DFT results

formula & space group & system & functional & remark & result & measured \\
\hline
Al$_2$SeS & P$\bar{6}$m2 & - & r²SCAN+D3(BJ) & without LO-TO splitting & highest-frequency Γ mode without LO–TO splitting 488 cm⁻¹ & - \\
SrCd$_2$Bi$_2$ & P$\bar{3}$m1 & - & LDA & - & atomic volume 30.4 Å^3/atom & - \\
TaRuPd$_4$ & F$\bar{4}$3m & lattice fixed to that of TaRuNi$_4$ & LAK & - & mean density of states in a window of roughly ±0.2 eV centred on E$_F$ 0.744 states/eV per atom & - \\
CrCoPt$_6$ & P4mm & - & PET-OMat-S (machine-learned potential) & - & elastic constant C$_{44}$ 109.3 GPa; Poisson's ratio from the Hill-averaged bulk and shear moduli 0.318; aggregate compressional wave velocity V$_P$ 4.145 km/s; polycrystalline shear wave velocity 2.140 km/s; Debye characteristic temperature from elastic data 291.0 K & - \\
In4N3P & Cm & - & GFN1-xTB (tight binding) & - & atomic volume 19.6 Å^3/atom & - \\
Ba3SnS4 & P4/mmm & - & BEEF-vdW & - & atomic volume 31.9 Å^3/atom & - \\
LaFe7O12 & Im-3 & - & MACE-MPA-0 (machine-learned potential) & - & atomic volume 11.0 Å^3/atom & - \\
Cu2ZnO4 & I41/amd & - & PET-OMat-S (machine-learned potential) & - & atomic volume 11.6 Å^3/atom & - \\
Sn3Si & Imm2 & at 0.5 GPa & SOGGA & - & atomic volume 29.9 Å^3/atom & - \\
PbB$_2$S$_4$ & I422 & - & PBEsol & - & calculated density 4.543 g/cm3; mean nearest-neighbor separation 2.085 angstrom; a 7.125 angstrom; unit cell dimension c 5.142 angstrom; average distance from the S site to its 2 nearest neighbors 1.927 angstrom & - \\
molybdenum monocarbide (MoC) & P6$_3$/mmc & - & OFR2 & - & calculated band gap E$_g$ 0.00 eV & MoC (phase not stated): band gap = 0 eV (a metal, no gap) \\
Na$_2$GeMoN$_4$ & I$\bar{4}$ & - & PBEsol & - & total (electronic + ionic) dielectric constant 13.2 & - \\
FePd$_6$Sb & P4/mmm & +3% equibiaxial strain in (001), other strain components zero & r2SCAN & - & mean density of states in a window of roughly ±0.2 eV centred on E$_F$ 0.569 states/eV per atom; near-E$_F$ spin polarization -42.44 %; highest spin magnetic moment among all atomic sites 3.621 μ_B & - \\
BaHfBi$_2$O$_8$ & C2/m & - & mBEEF & - & electron band mass 0.36 m_e & - \\
In$_4$O$_3$ & I4/mmm & - & OFR2 & - & mean density of states in a window of roughly ±0.2 eV centred on E$_F$ 0.306 states/eV per atom & - \\
magnesium metagermanate (MgGeO$_3$) & Pbca & - & r2SCAN & - & electron band mass 0.39 m_e & - \\